Calculated properties

LDA run on Pb3Hg3SeTe4S [Cm] (remark: doubtful: it includes the strain energy of another functional's geometry) finished: energy of mixing from Pb3Hg3SeTe5 and Pb3Hg3SeS5 in the Cm structure = 15.78 meV/atom